Calculated properties

Within PBEsol, atomic chlorine adsorbed on the (111) surface of cubic Co [Fm-3m] (Cl in a mid-terrace fcc site on unreconstructed vicinal (332), coordinated to 3 terrace Co, close-packed B-type steps (triangular microfacet), terrace width 11.3 Å, one Cl per 7.3 Å of step) is found to have a magnetic moment on the Cl atom of 0.1 μB.